Computed values

sodium orthotantalate (Pmn2_1, #31) was studied in r2SCAN meta-GGA, where its ρ equals 4.17 g/cm³, its decomposition energy (negative if stable) equals 72 meV atom⁻¹ and its cohesive energy per atom equals 5.26 eV atom⁻¹.